| Crystal | Symmetry | Method | Result |
|---|---|---|---|
| KBrCl | No. 12 | r2SCAN+rVV10 | m*h,b 1.3 mₑ; effective mass of holes at 11° to the a-axis 8.5 mₑ |
| Ba₂Sc₂O₅ | No. 46 | r²SCAN | c-axis hole mass mh,c 0.62 mₑ; m*h,b 1.4 mₑ |
| SrAgBiF₆ | No. 102 | r²SCAN | hole eff. mass (ab plane) 12 mₑ; c-axis hole mass mh,c 20 mₑ |
| Sr₃Ir₂O₇ | No. 13 | r²SCAN | c-axis hole mass mh,c 0.61 mₑ; m*h,b 0.69 mₑ |
| C₁₇H₁₅NO₄S | No. 2 | r2SCAN+rVV10 | effective mass of holes at 5° to the a-axis 6.4 mₑ |
| SrV2O(PO4)2 | Pnma | r2SCAN+U | m*h,b 1.9 mₑ; c-axis hole mass mh,c 5.7 mₑ |
| C₆H₁₅NO₄ | No. 5 | r2SCAN+rVV10 | m*h,a 22 mₑ; m*h,b 23 mₑ |
| RbHg(HF₂)F₄ | No. 2 | r²SCAN | hole effective mass at 9 degrees from the crystallographic c direction 2.0 mₑ; hole effective mass at 15° from the b axis 10 mₑ |